compound  symmetry  case  theory  remark  result
am-SiO2 with a surface OH concentration of 4.1 per nm²  -  C atom (in C5H9N2, which has no bond to the surface; bonded to H, C and N; one of 2 alike) of reacted 1,3-dimethylimidazol-2-ylidene (turned into C5H9N2 (with H from the slab, with no bond to the surface)), adsorbed at a surface density of 0.69 × 10¹⁴ per cm²  PBEsol ΔSCF on r²SCAN+rVV10 geometries  not checked against measurements; one small patch, and a learned potential made the glass; the surface is metastable, as it has a lower form; other products may be lower  core-level C 1s binding-energy shift (relative to C bonded to H, C and N in gaseous IMe) 1.14 eV
bare CoSi2(111), ending in a Si-Co-Si trilayer  -  C atom (in C4H10Ga; bonded to 2 H, C and Ga; one of 2 alike) of reacted GaEt3 (split into C4H10Ga (on Co and Si) and C2H5 (on Si)), coverage 0.91 per nm²  r²SCAN ΔSCF on r²SCAN+rVV10 geometries  not checked against measurements; other products may be lower  core-level C 1s binding-energy shift (relative to C bonded to 2 H, C and Ga in gaseous GaEt3, after adding the adsorbate-free surface's work function) -1.32 eV; initial-state part of the C 1s shift (relative to C bonded to 2 H, C and Ga in gaseous GaEt3, after adding the adsorbate-free surface's work function) 0.81 eV; final-state (screening) part of the C 1s shift (relative to C bonded to 2 H, C and Ga in gaseous GaEt3, after adding the adsorbate-free surface's work function) -2.13 eV
bare Ir(111)  -  C atom (in C6H5CoO; bonded to H, 2 C and Co; one of 5 alike) of the adsorbed product of the step CoCp(CO)2 → Co(C5H5)(CO)* + CO*, coverage 0.98 per nm²  r²SCAN ΔSCF on r²SCAN+rVV10 geometries  not checked against measurements; the product may have lower forms  core-level C 1s binding-energy shift (relative to C bonded to H, 2 C and Co in gaseous CoCp(CO)2, after adding the adsorbate-free surface's work function) -1.13 eV; initial-state part of the C 1s shift (relative to C bonded to H, 2 C and Co in gaseous CoCp(CO)2, after adding the adsorbate-free surface's work function) 1.26 eV; final-state (screening) part of the C 1s shift (relative to C bonded to H, 2 C and Co in gaseous CoCp(CO)2, after adding the adsorbate-free surface's work function) -2.39 eV
hydroxylated monoclinic HfO2(-111) surface (2.3 terminal OH/nm², 2.3 bridging OH/nm²)  -  C atom (in C8H13HfO; bonded to H, 2 C and Hf; one of 4 alike) of the adsorbed product of the step O-H* + Hf(MeCp)2Me(OMe) → O-Hf(MeCp)Me(OMe)* + MeCpH, adsorbed at a surface density of 0.76 × 10¹⁴ per cm²  PBEsol ΔSCF on r²SCAN+rVV10 geometries  not checked against measurements; the product may have lower forms  core-level C 1s binding-energy shift (relative to C bonded to H, 2 C and Hf in gaseous Hf(MeCp)2Me(OMe), 1.42, 1.42 and 2.50 Å from its heavy neighbours) -0.23 eV
amorphous Al2O3 with 7.2 OH per nm²  -  C atom (bonded to 3 H and Si; C-Si 1.84 Å) of intact adsorbed SiMe2(NMe2)2, coverage 0.90 per nm²  r²SCAN ΔSCF on r²SCAN+rVV10 geometries  not checked against measurements; one small patch, and a learned potential made the glass; the surface is metastable, as it has a lower form  C 1s binding energy shift relative to C bonded to 3 H and one Si in gas-phase SiMe2(NMe2)2 0.08 eV; initial-state C 1s binding-energy shift vs. C bound to 3 H and Si in gas-phase bis(dimethylamino)dimethylsilane 0.99 eV; C 1s core-level shift due to final-state relaxation (reference: carbon attached to 3 H and one Si in an isolated SiMe2(NMe2)2 molecule) -0.91 eV
uncovered (0001) face of ruthenium  -  C atom (in C6H14N; bonded to 3 H and C; one of 4 alike) of the adsorbed product of the step SiH3(NiPr2) → SiH3* + NiPr2*, adsorbed at a surface density of 0.99 × 10¹⁴ per cm²  PBEsol ΔSCF on r²SCAN+rVV10 geometries  not checked against measurements; the product may have lower forms; a charge-transfer final state, so the main line may lie higher  ΔBE(C 1s) vs. C bonded to 3 H and C in SiH3(NiPr2)(g) after adding Φ of the adsorbate-free surface -0.45 eV
C  Fd-3m  W on C's site, charge +2, atom: C with 3 C at 1.47 to 1.63 Å and 1 W at 1.82 Å, 1.8 Å from the defect  r²SCAN ΔSCF  such values missed their lab check  C 1s core-level shift relative to the perfect crystal 1.10 eV; initial-state contribution to the C 1s core-level shift relative to the perfect crystal 1.52 eV; screening contribution to the C 1s binding-energy shift with respect to the pristine crystal -0.42 eV
am-InGaZnO4 with a surface OH concentration of 6.9 per nm²  -  C atom (bonded to 2 H, C and Al; one of 3 alike) of intact adsorbed AlEt3, adsorbed at a surface density of 0.86 × 10¹⁴ per cm²  HSE06 ΔSCF on r²SCAN+rVV10 geometries  not checked against measurements; one small patch, and a learned potential made the glass; the surface is metastable, as it has a lower form; at best metastable, as a reacted form is lower  C 1s CLS (ref. C bonded to 2 H, C and Al in AlEt3 gas) -1.48 eV
4H-SiC(0001):OH (all top Si atoms singly terminated)  -  C atom (in C5H9N2, which has no bond to the surface; bonded to 3 H and N; one of 2 alike) of reacted 1,3-dimethylimidazol-2-ylidene (turned into C5H9N2 (with H from the slab, with no bond to the surface)), adsorbed at a surface density of 1.02 × 10¹⁴ per cm²  r²SCAN ΔSCF on r²SCAN+rVV10 geometries  not checked against measurements; an idealized termination; other products may be lower  core-level C 1s binding-energy shift (relative to C bonded to 3 H and N in gaseous IMe) 0.56 eV; initial-state part of the C 1s shift (relative to C bonded to 3 H and N in gaseous IMe) 1.65 eV; final-state (screening) part of the C 1s shift (relative to C bonded to 3 H and N in gaseous IMe) -1.09 eV
uncovered (110) face of molybdenum  -  C atom (bonded to 2 H and 2 C; C-C 1.52 Å) of intact adsorbed BuNH2, adsorbed at a surface density of 0.89 × 10¹⁴ per cm²  RPBE ΔSCF on r²SCAN+rVV10 geometries  not checked against measurements; the hole is probably overscreened in this small cell  core-level C 1s binding-energy shift (relative to C bonded to 2 H and 2 C in gaseous BuNH2, 1.52 and 1.52 Å from its heavy neighbours, after adding the adsorbate-free surface's work function) -0.91 eV
pristine (0001) facet of β-phase Si3N4  -  C atom (bonded to H and 2 C) of intact adsorbed aniline, adsorbed at a surface density of 0.67 × 10¹⁴ per cm²  r²SCAN ΔSCF on r²SCAN+rVV10 geometries  not checked against measurements; the surface is metastable, as it has a lower form  core-level C 1s binding-energy shift (relative to C bonded to H and 2 C in gaseous aniline, 1.39 and 1.40 Å from its heavy neighbours) 0.70 eV; initial-state part of the C 1s shift (relative to C bonded to H and 2 C in gaseous aniline, 1.39 and 1.40 Å from its heavy neighbours) 1.97 eV; final-state (screening) part of the C 1s shift (relative to C bonded to H and 2 C in gaseous aniline, 1.39 and 1.40 Å from its heavy neighbours) -1.27 eV
clean Si(100)-p(2×2) with buckled dimers  -  C atom (bonded to 3 H and B; one of 3 alike) of intact adsorbed BMe3, adsorbed at a surface density of 0.85 × 10¹⁴ per cm²  PBEsol ΔSCF on r²SCAN+rVV10 geometries  not checked against measurements; at best metastable, as a reacted form is lower  core-level C 1s binding-energy shift (relative to C bonded to 3 H and B in gaseous BMe3) -2.26 eV
SiO2 on the polar planes of SiC (4H polytype, model 4)  -  C atom (bonded to 3 Si at 1.88 Å; 0.0 Å from the defect's centre; 0.4 Å into the amorphous SiO2 from the interface at the Si face (0001) of 4H-SiC) at a C dangling bond (backed by three Si, a C adatom on the hollow site) (charge -1; 0.4 Å into the amorphous SiO2 from the interface at the Si face (0001) of 4H-SiC) in a stack  HSE06 ΔSCF  atoms' shifts narrowly missed their lab check; one small model of the interface  C 1s core-level shift relative to the same atom in the defect-free structure -1.98 eV
clean monoclinic ZrO2(-111) surface  -  C atom (bonded to O and 2 C, and to O of the surface) of intact adsorbed hexafluoroacetylacetone (enol), adsorbed at a surface density of 0.75 × 10¹⁴ per cm²  PBEsol ΔSCF on r²SCAN+rVV10 geometries  not checked against measurements; at best metastable, as a reacted form is lower  ΔEB(C 1s) vs. C bonded to O and 2 C in Hhfac(g) (heavy-neighbor distances 1.31, 1.36 and 1.52 Å) -0.57 eV
clean RuAl(110)  -  C atom (bonded to 2 O, and to Ru of the surface) of intact adsorbed CO2, adsorbed at a surface density of 1.00 × 10¹⁴ per cm²  RPBE ΔSCF on r²SCAN+rVV10 geometries  not checked against measurements  XPS chemical shift of C 1s vs. C bonded to 2 O in CO2(g) (adsorbate-free surface work function added) -5.73 eV
clean c-TaN(100) with a distorted structure  -  C atom (in C3H9Si; bonded to 3 H and Si; C-Si 1.92 Å) of reacted SiMe3Cl (split into C3H9Si (on Ta) and Cl (on Ta)), adsorbed at a surface density of 0.65 × 10¹⁴ per cm²  r²SCAN ΔSCF on r²SCAN+rVV10 geometries  not checked against measurements; the thin slab distorts; the surface is metastable, as it has a lower form; the slab is probably too thin, so it may be 0.4 eV off; other products may be lower  C 1s core-level shift relative to C bonded to 3 H and Si in gas-phase SiMe3Cl (adsorbate-free surface's work function added) -2.48 eV; initial-state part of the C 1s shift (relative to C bonded to 3 H and Si in gaseous SiMe3Cl, after adding the adsorbate-free surface's work function) -0.17 eV; final-state (screening) part of the C 1s shift (relative to C bonded to 3 H and Si in gaseous SiMe3Cl, after adding the adsorbate-free surface's work function) -2.31 eV
O-terminated TiN(111) (1 ML of O on the sites of the next N layer, with H on one third of the O atoms)  -  C atom (bonded to 3 H and Al; one of 3 alike) of intact adsorbed AlMe3, adsorbed at a surface density of 1.08 × 10¹⁴ per cm²  r²SCAN ΔSCF on r²SCAN+rVV10 geometries  not checked against measurements; an idealized termination; the hole is probably overscreened in this small cell  shift in C 1s binding energy from that of C bonded to 3 H and Al in gaseous trimethylaluminum (TMA), after adding the surface's pre-adsorption work function -2.40 eV; final-state (screening) part of the C 1s shift (relative to C bonded to 3 H and Al in gaseous AlMe3, after adding the adsorbate-free surface's work function) -1.47 eV
uncovered (111) face of copper  -  C atom (bonded to 3 H and Al; one of 2 alike) of intact adsorbed AlHMe2, adsorbed at a surface density of 1.14 × 10¹⁴ per cm²  PBEsol ΔSCF on r²SCAN+rVV10 geometries  not checked against measurements  core-level C 1s binding-energy shift (relative to C bonded to 3 H and Al in gaseous AlHMe2, after adding the adsorbate-free surface's work function) -1.90 eV
uncovered (110) face of tungsten  -  C atom (bonded to O and 2 C, and to W of the surface) of intact adsorbed acetylacetone (enol), adsorbed at a surface density of 0.88 × 10¹⁴ per cm²  r²SCAN ΔSCF on r²SCAN+rVV10 geometries  not checked against measurements  core-level C 1s binding-energy shift (relative to C bonded to O and 2 C in gaseous Hacac, 1.25, 1.43 and 1.50 Å from its heavy neighbours, after adding the adsorbate-free surface's work function) -1.96 eV; initial-state part of the C 1s shift (relative to C bonded to O and 2 C in gaseous Hacac, 1.25, 1.43 and 1.50 Å from its heavy neighbours, after adding the adsorbate-free surface's work function) 1.33 eV; final-state (screening) part of the C 1s shift (relative to C bonded to O and 2 C in gaseous Hacac, 1.25, 1.43 and 1.50 Å from its heavy neighbours, after adding the adsorbate-free surface's work function) -3.29 eV